{"compound": "InGaZnO4 (R3m) containing 3.1×10²¹ cm⁻³ of Sn_In defects (25% of In sites)", "system": "crystal with Ga and Zn in separate layers, periodic array of neutral dopants, at the undoped r2SCAN lattice, no spin-orbit coupling", "method": "LAK on r2SCAN geometries", "remark": "not checked against measurements", "theoretical EC − EV of the undoped host [eV]": 1.981}
{"compound": "InGaZnO4 (R3m) containing 1.4×10²¹ cm⁻³ of W_Ga defects (11.1% of Ga sites)", "system": "crystal with Ga and Zn in separate layers, periodic array of neutral dopants, at the undoped r2SCAN lattice, site symmetry m, no spin-orbit coupling", "method": "LAK on r2SCAN geometries", "remark": "not checked against measurements", "theoretical EC − EV of the undoped host [eV]": 1.981}
{"compound": "1.0×10²¹ cm⁻³ Ga-doped SiC (polytype 4H, P63mc, Si-site dopant fraction 2.08%)", "system": "periodic array of neutral dopants, site beside 4 C (hexagonal), at the undoped r2SCAN lattice, site symmetry 3m, no spin-orbit coupling", "method": "r2SCAN", "remark": "not checked against measurements", "theoretical EC − EV of the undoped host [eV]": 2.605}
{"compound": "SiGe (F-43m) with P on 6.25% of the Ge sites (1.5×10²¹ cm⁻³)", "system": "ordered alloy, periodic array of neutral dopants, at the undoped r2SCAN lattice, no spin-orbit coupling", "method": "TASK on r2SCAN geometries", "remark": "not checked against measurements", "theoretical EC − EV of the undoped host [eV]": 1.105}
{"compound": "InGaZnO4 (R3m) containing 3.1×10²¹ cm⁻³ of Sb_Ga defects (25% of Ga sites)", "system": "crystal with Ga and Zn in separate layers, periodic array of neutral dopants, at the undoped r2SCAN lattice, no spin-orbit coupling", "method": "HSE06 on r2SCAN geometries", "remark": "not checked against measurements", "theoretical EC − EV of the undoped host [eV]": 2.996, "theoretical bandgap from the top of the filled bands to the bottom of the empty bands in the doped cell, on the sampled k-mesh [eV]": 1.758}
{"compound": "GaN (P63mc) with Ge on 2.78% of the Ga sites (1.2×10²¹ cm⁻³)", "system": "periodic array of neutral dopants, at the undoped r2SCAN lattice, no spin-orbit coupling", "method": "LAK on r2SCAN geometries", "remark": "not checked against measurements", "theoretical EC − EV of the undoped host [eV]": 2.704}
{"compound": "phosphorus-doped 4H-SiC (P6_3mc) with [P_Si] = 7.6×10²⁰ cm⁻³ (1.56% of that sublattice)", "system": "periodic array of neutral dopants, site beside 4 C (quasi-cubic), at the undoped r2SCAN lattice, site symmetry 3m, no spin-orbit coupling", "method": "TASK on r2SCAN geometries", "remark": "not checked against measurements", "theoretical EC − EV of the undoped host [eV]": 2.955}
{"compound": "In2O3:Sn (Ia-3, 6.25% of In sites, [Sn] = 1.9×10²¹ cm⁻³)", "system": "periodic array of neutral dopants, site beside 6 O, at the undoped r2SCAN lattice, site symmetry -3, no spin-orbit coupling", "method": "TASK on r2SCAN geometries", "remark": "not checked against measurements", "theoretical EC − EV of the undoped host [eV]": 2.665}